First-principles data

CrMnK3O8 (R3m) / r²SCAN / volume per atom: 15.6 A^3/atom
InSc2Se4 (C2/m) / r²SCAN / volume per atom: 25.7 A^3/atom
ZnBa2Li (R3m) / rev-vdW-DF2 / volume per atom: 39.8 A^3/atom
Zr7PdO16 (P1) / r²SCAN / volume per atom: 11.4 A^3/atom